{"formula": "rock-salt ZrN", "case": "O substituting for N, on 1 of 16 sublattice sites", "xc": "DFT-PBE", "remark": "doubtful: it includes the strain energy of another functional's geometry", "substitution energy [eV]": -1.18}
{"formula": "BiSb₃SeTe₅", "sg": "R3m", "case": "Cl substituting for Se, on 1 of 4 sublattice sites", "xc": "rev-vdW-DF2", "remark": "doubtful: it includes the strain energy of another functional's geometry", "substitution energy [eV]": -0.30}